model SiOCH: methylated a-SiO2, 2.8 Si-CH3 nm⁻², 1.4 OH nm⁻², bis(N,N'-diisopropylacetamidinato)manganese adsorbed on a full inhibitor layer of (dimethylamino)trimethylsilane (bound by SiMe3(NMe2) + H* → SiC3H9* + C2H7N; 0.7 per nm²), 1.45 nm² cell / transition-state theory on HSE06-D3(BJ)//r2SCAN+rVV10 (remark: not checked against measurements; one patch of a glass that a learned potential made; the slab may have a lower form; with estimated vibrations) / Arrhenius activation energy Ea,des for desorption of the intact molecule, T = 250 °C 1.00 eV / log10 of the first-order rate constant for molecular desorption in s⁻¹ at 150 °C 8.0 / log10 of the first-order rate constant for molecular desorption in s⁻¹ at 250 °C 10.3 / log10 of the first-order rate constant for molecular desorption in s⁻¹ at 350 °C 11.8
bare cubic TaN(100), distorted, reaction MoO2Cl2 → MoOCl2* + O* at a full inhibitor layer of aniline (bound by aniline → C6H6N* + ½ H2; 3.9 per nm²), 1.54 nm² cell, gas at 10 Pa / transition-state theory on rev-vdW-DF2//r2SCAN+rVV10 (remark: not checked against measurements; from a constrained structure, not a true saddle; its electronic state is in doubt; other bonds change too; the ideal slab's distortion is peculiar to this cell; with estimated vibrations) / log10 of the rate constant of the reverse reaction in s⁻¹ at 400 °C 0.9 / log10 of the reaction probability at 400 °C -3.1
chlorinated monoclinic HfO2(-111) surface with 2.3 terminal and 6.9 bridging Cl atoms per nm², bis(ethylbenzene)molybdenum adsorbed, 1.31 nm² cell / transition-state theory on rev-vdW-DF2//r2SCAN+rVV10 (remark: not checked against measurements; an electron probably moves on adsorption; includes the strain of a crowded layer) / Arrhenius activation energy Ea,des for desorption of the intact molecule, T = 250 °C 0.78 eV / log10 of the first-order rate constant for molecular desorption in s⁻¹ at 150 °C 8.7 / log10 of the first-order rate constant for molecular desorption in s⁻¹ at 250 °C 10.5 / log10 of the first-order rate constant for molecular desorption in s⁻¹ at 350 °C 11.7 / log10 of the first-order rate constant for molecular desorption in s⁻¹ at 450 °C 12.6
W-terminated WC(0001), bare, reaction Hf(NMe2)4 → C8H23HfN4* + H* (by C-H scission; Hf(NMe2)4 = tetrakis(dimethylamido)hafnium) at a full inhibitor layer of aniline (bound by aniline → C6H6N* + ½ H2; 3.4 per nm²), 0.88 nm² cell / r2SCAN+rVV10 (remark: not checked against measurements; crowded by its periodic images; from a constrained structure, not a true saddle; the layer has a lower form) / energy barrier with respect to the adsorbed state 2.28 eV
bare Ru(0001), TiBr4 adsorbed on a full inhibitor layer of aniline (bound by aniline → C6H6N* + ½ H2; 1.9 per nm²), less one molecule per cell,, 1.57 nm² cell, gas at 10 Pa / transition-state theory on rev-vdW-DF2//r2SCAN+rVV10 (remark: not checked against measurements; a better pose may have been missed; with estimated vibrations) / log10 of the equilibrium fractional coverage by the intact molecule at 400 °C, ignoring reactions -5.6
TiN(111), with a full layer of O in the places of the next N, and H on one O in three, carrying the product of Ru(chd)(CO)3 → Ru(chd)(CO)2* + CO, H2 adsorbed, 0.93 nm² cell / transition-state theory on rev-vdW-DF2//r2SCAN+rVV10 (remark: not checked against measurements) / Arrhenius activation energy Ea,des for desorption of the intact molecule, T = 250 °C 0.03 eV / log10 of the first-order rate constant for molecular desorption in s⁻¹ at 150 °C 12.6 / log10 of the first-order rate constant for molecular desorption in s⁻¹ at 250 °C 12.7 / log10 of the first-order rate constant for molecular desorption in s⁻¹ at 350 °C 12.7 / log10 of the first-order rate constant for molecular desorption in s⁻¹ at 450 °C 12.7
pristine W(110), reaction [C4H9S]* + ZrCp(NMe2)3 → NMe2* + [C4H9S]Zr(C5H5)(NMe2)2 (ZrCp(NMe2)3 = (cyclopentadienyl)tris(dimethylamido)zirconium) at a full inhibitor layer of butanethiol (bound by BuSH → C4H9S* + ½ H2; 6.1 per nm²), less one molecule per cell,, 1.48 nm² cell, gas at 10 Pa / transition-state theory on optB88-vdW//r2SCAN+rVV10 (remark: not checked against measurements; from a constrained structure, not a true saddle; the reference layer relaxed to a lower form; with estimated vibrations) / log10 k_fwd (k_fwd in s⁻¹, adsorbed reactant) at 250 °C -55.9
rutile SnO2(110), hydroxylated (terminal OH: 4.7 nm⁻², bridging OH: 4.7 nm⁻²), reaction Ru(dmbd)(CO)3 → Ru(dmbd)(CO)2* + CO (Ru(dmbd)(CO)3 = tricarbonyl(2,3-dimethylbutadiene)ruthenium), 1.29 nm² cell, gas at 10 Pa / transition-state theory on HSE06-D3(BJ)//r2SCAN+rVV10 (remark: r2SCAN+rVV10 missed its lab check on sticking probabilities; sensitive to the slab's thickness) / lg(r_net / s⁻¹) per site, competing pathways excluded, T = 150 °C -12.2 / lg(r_net / s⁻¹) per site, competing pathways excluded, T = 250 °C -10.0 / lg(r_net / s⁻¹) per site, competing pathways excluded, T = 350 °C -8.5 / lg(r_net / s⁻¹) per site, competing pathways excluded, T = 450 °C -7.4
Cl-capped silicon (100)-(2×1) surface, one Cl on each atom of the dimers, bis(ethylbenzene)molybdenum adsorbed, 1.18 nm² cell / rev-vdW-DF2//r2SCAN+rVV10 (remark: not checked against measurements; a structure isn't fully relaxed; an electron probably moves on adsorption) / E_ads of the molecule (negative = bound) -1.07 eV
pristine Cu(110), reaction [C6H6N]* + MoCl5 → Cl* + [C6H6N]MoCl4* at a full inhibitor layer of aniline (bound by aniline → C6H6N* + ½ H2; 3.7 per nm²), 1.08 nm² cell, gas at 10 Pa / transition-state theory on rev-vdW-DF2//r2SCAN+rVV10 (remark: not checked against measurements; a lower path may exist; an unconfirmed saddle; each molecule is taken to wait as the bound ion; the adsorbed precursor is ionized, so this holds only at about one per cell; with estimated vibrations) / log10 k_fwd (k_fwd in s⁻¹, adsorbed reactant) at 400 °C 4.7
dimerized (100) face of Si0.5Ge0.5 (2×1 reconstruction, every dimer atom singly H-terminated), (tert-butyl)phosphine adsorbed, 1.22 nm² cell / HSE06-D3(BJ)//r2SCAN+rVV10 (remark: not checked against measurements; one random arrangement of the alloy) / E_ads of the molecule (negative = bound) -0.49 eV
amorphous Ta2O5 with 4.7 OH per nm², carrying the product of O-H* + Ru(cymene)(chd) → O-Ru(cymene)(chd·H)*, reaction Ru(cymene)(chd·H)* + H2 → Ru(chd·H)(H2)* + cymene (with the co-reactant's H-H bond parted), 1.27 nm² cell, gas at 10 Pa / transition-state theory on r2SCAN+rVV10 (remark: not checked against measurements; a lower path may exist; an approximate top, which may be no true saddle; an unconfirmed saddle; one patch of a glass that a learned potential made; the slab has a lower form; with estimated vibrations) / lg(r_net / s⁻¹) per site, competing pathways excluded, T = 150 °C -9.2 / lg(r_net / s⁻¹) per site, competing pathways excluded, T = 250 °C -6.8 / lg(r_net / s⁻¹) per site, competing pathways excluded, T = 350 °C -5.2 / lg(r_net / s⁻¹) per site, competing pathways excluded, T = 450 °C -4.0